Within r2SCAN, Li₂TlInI₄ (P2/m) is found to have an avg. NN distance at the Li site (6 neighbors) of 3.073 Å.